Simulation summary

In₃GaSe₂S₂ (P3m1, no. 156) (-2.4% (0001) biaxial strain) was studied in PBE+D3(BJ), where its strain perpendicular to the (0001) plane equals 1.422 %.
Within PBE+D3(BJ), Zn2PCl (P3m1) (+2% biaxial strain in the (0001) plane) is found to have a strain perpendicular to the (0001) plane of -1.142 %.
Within PBEsol, Au₄Ag₅Sn₃ (P3m1, no. 156) (-1.2% (0001) biaxial strain) is found to have a strain perpendicular to the (0001) plane of 1.259 %.
Sn₃Se₂Te (P-3m1, no. 164) (+1.5% (0001) biaxial strain) was studied in PBEsol, where its strain perpendicular to the (0001) plane equals -1.685 %.
Within PBE+D3(BJ), CdI2-type SnSe₂ (+1% (0001) biaxial strain) is found to have a strain perpendicular to the (0001) plane of -1.196 %.
BaPt₅ (P6/mmm, no. 191) (-1% (0001) biaxial strain) was studied in r2SCAN, where its strain perpendicular to the (0001) plane equals 0.822 %.
Within PBEsol, TaHf4C2N3 (R-3m) (+1.6% biaxial strain in the (0001) plane) is found to have a strain perpendicular to the (0001) plane of -1.217 %.
TaWSSe₃ (P3m1, no. 156) (+1.5% (0001) biaxial strain) was studied in PBE+D3(BJ), where its strain perpendicular to the (0001) plane equals -0.415 %.
LiMgZnMn₃O₈ (R3m, no. 160) (-2.25% (0001) biaxial strain) was studied in PBEsol, where its strain perpendicular to the (0001) plane equals 1.626 %.
Within PBEsol, rhombohedral Ni₃Se₂ (R32, no. 155) (-0.5% (0001) biaxial strain) is found to have a strain perpendicular to the (0001) plane of 0.354 %.
Within PBEsol, hexagonal CdSe (+1.6% (0001) biaxial strain) is found to have a strain perpendicular to the (0001) plane of -1.450 %.
Within PBE, MgZn₂O₃ (P3m1, no. 156) (-1.5% (0001) biaxial strain) is found to have a strain perpendicular to the (0001) plane of 1.420 %.
Within r2SCAN+D3(BJ), CuI (P3m1, no. 156) (+1% (0001) biaxial strain) is found to have a strain perpendicular to the (0001) plane of -0.598 %.
rhombohedral Sb (R-3m, no. 166) (+1.5% (0001) biaxial strain) was studied in PBEsol, where its strain perpendicular to the (0001) plane equals -1.584 %.
Within PBEsol, Zn₅S₂Se₂Te (R3m, no. 160) (+1.6% (0001) biaxial strain) is found to have a strain perpendicular to the (0001) plane of -0.983 %.
NbMoCN (R3m, no. 160) (-1% (0001) biaxial strain) was studied in PBE, where its strain perpendicular to the (0001) plane equals 0.926 %.